- GdYN2 [P-6m2]: AM05+U largest spin moment on one atom 6.876 μB